compound  space group  functional  electronic density of states at the Fermi level N(EF) [per eV per atom]
Hf5In3P  P63/mcm  DFT-r2SCAN  0.51